Calculations on an O atom (bonded to 2 Al at 1.73 to 1.74 Å with an angle of 104°; 5.4 Å into the amorphous Al2O3 from the interface) in a stack of amorphous Al2O3 on amorphous SiO2 with r2SCAN ΔSCF on HSE06 geometries (remark: atoms' shifts narrowly missed their lab check; one small model of the interface) yield a core-level shift (CLS) of O 1s from its mean binding energy at interior sites of the amorphous Al<sub>2</sub>O<sub>3</sub> of -1.05 eV.
With HSE06 ΔSCF on r2SCAN+rVV10 geometries, we obtain for an O atom (in C4H10AlO; bonded to C and Al; accepting 3 H bonds from N) of the adsorbed product of the step N-H* + AlMe2(OiPr) → N-AlMe(OiPr)* + CH4 on β-Si3N4(0001) with 6.0 NH2 and 6.0 NH per nm² (coverage 0.67 per nm²) (remark: not checked against measurements; the product may have lower forms) an O 1s BE shift (ref. O bound to C and Al in DMAI vapor) of -2.05 eV.
With LAK ΔSCF on r2SCAN geometries, we obtain for an O atom (neighbours Ga at 2.01 Å (which has 5 O), In at 2.11 Å (5 O), In at 2.17 Å (6 O); 2.05 Å from the defect) at an O vacancy (charge +2; the missing O was bonded to 3 In and 1 Ga; nearest metals In at 2.0 Å, In at 2.2 Å, Ga at 2.8 Å, In at 2.8 Å and In at 3.5 Å) in amorphous InGaZnO4 (cooled at 270 K/ps) (remark: not checked against measurements; a learned potential made the glass; the structure isn't a minimum in HSE06; includes a lasting rearrangement of the glass; without the cell's charged background, about 0.2 eV higher per unit of positive charge) an O 1s core-level binding energy shift relative to the O average in the defect-free film of -0.12 eV.
With LAK ΔSCF on r2SCAN geometries, we obtain for an O atom (neighbours In at 2.09 Å (which has 4 O), In at 2.18 Å (5 O), In at 2.21 Å (6 O), In at 2.26 Å (5 O); 2.44 Å from the defect) at an O vacancy holding one H (charge +1; as H on metal; the missing O was bonded to 4 In; nearest metals In at 2.1 Å, In at 2.2 Å, In at 2.6 Å, In at 3.0 Å and In at 3.5 Å) in amorphous In-Zn-O with In:Zn = 2:1 (remark: not checked against measurements; a learned potential made the glass; without the cell's charged background, about 0.2 eV higher per unit of positive charge) an O 1s core-level binding energy shift relative to the O average in the defect-free film of 0.58 eV.
Calculations on an O atom (in MoO2; bonded to Mo, and to 3 W of the surface; one of 2 alike) of the adsorbed product of the step MoO2Cl* → MoO2* + Cl* (earlier: MoO2Cl2 dissociates at its bond to Cl) on uncovered (110) face of tungsten (adsorbed at a surface density of 0.88 × 10¹⁴ per cm²) with RPBE ΔSCF on r2SCAN+rVV10 geometries (remark: not checked against measurements; the product may have lower forms) yield a chemical shift of the oxygen 1s binding energy relative to oxygen bonded to molybdenum in MoO<sub>2</sub>Cl<sub>2</sub> vapour, corrected by adding the work function of the adsorbate-free surface of -2.61 eV.
With HSE06 ΔSCF on r2SCAN+rVV10 geometries, we obtain for an O atom (in ClMoO2; bonded to Mo) of the adsorbed product of the step O-H* + MoO2Cl2 → O-MoO2Cl* + HCl on (0001) face of hexagonal-phase La<sub>2</sub>O<sub>3</sub> after hydroxylation, with OH at an areal density of 10.0 nm⁻² (adsorbed at a surface density of 0.83 × 10¹⁴ per cm²) (remark: its lab check passed, but had no case like this; one of several forms of this termination; the surface is metastable, as it has a lower form; the substrate's O line converged slowly; the product may have lower forms; a little less sure, as it converged slowly) an O 1s binding energy shift relative to the substrate peak of 2.62 eV.
With PBEsol ΔSCF on r2SCAN+rVV10 geometries, we obtain for an O atom (in Cl3H2HfO3Si; bonded to H and Si; accepting an H bond from O, donating an H bond to O; one of 2 alike) of the adsorbed product of the step Si-O-H* + HfCl4 → Si-O-HfCl3* + HCl (earlier: SiCl4 binds at O-H and loses Cl as HCl, then H2O replaces the grafted group's Cl with OH, releasing HCl (three times)) on (101) face of alpha-cristobalite SiO<sub>2</sub> carrying 4.9 hydroxyls per square nanometre as single silanols (adsorbed at a surface density of 0.61 × 10¹⁴ per cm²) (remark: not checked against measurements; the product may have lower forms) an O 1s chemical shift referenced to the oxygen atom bonded to 2 H in the free H<sub>2</sub>O molecule of -1.97 eV.
With LAK ΔSCF on r2SCAN geometries, we obtain for an O atom (neighbours Zn at 1.97 Å (which has 3 O), In at 2.08 Å (5 O), In at 2.11 Å (5 O), Zn at 2.30 Å (5 O); 2.43 Å from the defect) at an O vacancy holding one H (charge +1; as H on metal; the missing O was bonded to 1 In and 3 Zn; nearest metals Zn at 1.9 Å, Zn at 2.0 Å, Zn at 2.1 Å, Zn at 2.7 Å and In at 3.0 Å) in amorphous In-Zn-O with In:Zn = 1:1 (remark: not checked against measurements; a learned potential made the glass; includes a lasting rearrangement of the glass; without the cell's charged background, about 0.2 eV higher per unit of positive charge) an O 1s core-level binding energy shift relative to the O average in the defect-free film of 0.31 eV.